crystal; space group; case; method; remark; result; measured
Cs₃Se₄V; #217; -; HSE06; -; theoretical band gap 2.33 eV; -
Hg₂Li₂S₃; #119; -; HSE06; -; E_form -0.71 eV atom⁻¹; -
AlO₄Pa; #141; -; r2SCAN; -; atomic volume 12.8 A^3/atom; -
Li₅PdSe; #123; -; r2SCAN; -; magnetic moment 0.00 μ_B/atom; -
Ag₇Sb; #187; -; r2SCAN; -; B_0 93 GPa; -
BPr₂Pt₈; #38; -; r2SCAN+rVV10; -; E_form -0.84 eV atom⁻¹; -
Cu₅Li₉Si₅; #82; -; PBEsol; -; magnetic moment 0.00 μ_B/atom; -
AsLiSbY; #129; -; r2SCAN; -; resistivity ρ at 300 K 15.0 μΩ cm; -
CrSe₃Sm; #62; -; r2SCAN; -; "highest hole effective mass in any crystal direction 2.42 m₀; splitting between the top two valence bands at the VBM 0.25 eV; smallest splitting between the lowest and next conduction bands near the conduction band minimum 0.35 eV; minimum splitting between the top two valence bands near the VBM 0.00 eV; magnitude of the exchange splitting of the conduction band edge 0.00 eV; magnitude of the exchange splitting of the valence band edge 0.00 eV"; -
cubic boron arsenide; #216; -; DD-RSH-CAM with spin-orbit coupling; -; theoretical band gap 1.73 eV; band gap 1.82 eV (zincblende)
AgAsSiTe; #29; -; r2SCAN; -; "D_calc 5.48 g cm⁻³; formation energy with respect to competing phases 45 meV per atom; E_coh 3.24 eV atom⁻¹"; -
Ga₃O₆Sc; #146; -; r2SCAN; -; ion-clamped dielectric constant (r²SCAN) 4.16; -
NaNb3B8; P6/mmm; -; r2SCAN; -; atomic volume 9.3 A^3/atom; -
Ba2PdTe4; Immm; wavelength: 633, thickness: 10; PBEsol, from the optical spectrum; -; intraband plasma energy ħω_p 3.73 eV; -
AgCsTe; #194; -; r2SCAN; -; theoretical band gap 0.97 eV; -
AuInZn; #216; -; r2SCAN; -; "photon-energy span of the hyperbolic band 0.00 eV; chroma C* 11; color coordinate L* 87; a* value 8; b* 7; smallest eigenvalue of the plasma frequency tensor 8.58 eV"; -
Cu₅LiP₂; #71; -; r2SCAN; -; atomic volume 13.4 A^3/atom; -
Cl₇Cu₄Li₉; #123; -; optB86b-vdW; -; magnetic moment 0.00 μ_B/atom; -
BF₃Lu₂O₃; #155; -; HSE06; -; atomic volume 13.1 A^3/atom; -
IrLi₂Si₃; #194; -; r2SCAN; -; resistivity ρ at 300 K 32.4 μΩ cm; -
orthorhombic perovskite calcium titanate; -; -; r2SCAN; -; "high-frequency dielectric constant ε_∞ 5.64; wavenumber of the lowest optical phonon at the Γ point -34 cm^-1; maximum zone-center phonon frequency with LO-TO splitting 813 cm^-1"; electronic permittivity 6 (from n squared)
Hf6OsTe2; P-62m; -; r2SCAN with spin-orbit coupling; -; average spin splitting at the Fermi level (r2SCAN) 49 meV; -
AlLiSb₄Sn₂; #82; -; r2SCAN+rVV10 with independent particles and HSE06's gap, where absorption reaches 1 per μm; by direct transitions alone, 0.23 eV above the indirect gap; photon energy at α = 1 × 10⁴ cm⁻¹ 1.02 eV; -
OsTaV₂; #225; -; r2SCAN; -; theoretical band gap 0.00 eV; -
AgBrTe₄Zn₄; #160; -; r2SCAN; -; ion-clamped dielectric constant (r²SCAN) 6.98; -
GaGeSn₈; #1; -; r2SCAN; -; "D_calc 5.57 g cm⁻³; formation energy with respect to competing phases 28 meV per atom; E_coh 3.25 eV atom⁻¹; DOS at the Fermi level 0.27 per eV per atom"; -
Bi₂Cl₉Rb₃; #150; -; r2SCAN; -; E_form -1.67 eV atom⁻¹; -
CuSc3SiS7; P63; -; r2SCAN; -; magnetic moment 0.00 μ_B/atom; -
GeHY; #63; -; r2SCAN; -; resistivity ρ at 300 K 29.0 μΩ cm; -
barium manganese arsenide (BaMn₂As₂); #139; -; r2SCAN; -; "highest hole effective mass in any crystal direction 1.90 m₀; splitting between the top two valence bands at the VBM 0.25 eV; smallest splitting between the lowest and next conduction bands near the conduction band minimum 0.05 eV; minimum splitting between the top two valence bands near the VBM 0.09 eV"; -
Fe2VAl; Fm-3m; -; r2SCAN; -; "D_calc 6.96 g cm⁻³; formation energy with respect to competing phases -49 meV per atom; E_coh 4.66 eV atom⁻¹"; -
Al₃B₄O₁₂Tl; #155; -; DD-r2SCANH with spin-orbit coupling; -; theoretical band gap 4.56 eV; -